| compound | space group | system | method | remark | result |
|---|---|---|---|---|---|
| gaseous CoCp(CO)(PH3) | - | name: carbonyl(cyclopentadienyl)(phosphine)cobalt | ωB97M-V//ωB97X-D3(BJ) | - | change in the cation's energy on relaxing from the neutral's geometry -0.44 eV |
| rhombohedral zinc indium gallium oxide (ZnInGaO$_{4}$) | R3m, no. 160 | Cr$_{\mathrm{Zn}}$ | r²SCAN with HSE06 band edges | such peaks were too low in GaN; this method missed its lab check on levels | emission peak if radiative (hole capture at charge +1) 1.16 eV |